We ran PBEsol on CdNa2Se4Si in No. 121 and found that its lowest optical phonon at the zone centre (negative if imaginary) is 55.45 cm⁻¹.